Simulation summary

Task: estimate the r2SCAN meta-GGA result for P substituting for Cu at the Σ5 (310)[001] symmetric tilt grain boundary in fcc Cu (one P atom per 0.20 nm² of boundary, pulled along its normal at 0 K with the lateral lattice held, 40-site bicrystal 3.6 Å across at its narrowest with boundaries 12 Å apart, strain counted from the clean bicrystal's length, tension positive).
Answer: normal stress at 0% strain 0.9 GPa, normal stress at 3% strain 6.0 GPa, normal stress at 6% strain 9.8 GPa, normal stress at 9% strain 12.2 GPa, normal stress at 9.75% strain 12.0 GPa and normal stress at 10.5% strain 9.8 GPa